At the r2SCAN+D3(BJ) level, Ti2CF2 in P-3m1 shows a mean atomic volume of 11 A^3/atom.